Calculated properties

At the HSE06 hybrid DFT level, CsInGeCl6 in P312, No. 149 shows a computed E_g of 3.94 eV.